formula, space group, system, functional, net spin moment of the cell [μB], largest spin moment on one atom [μB]
scheelite SrWO4, I41/a, "Pt substituting for W, 25% Pt", DFT (LDA), 2, 0.478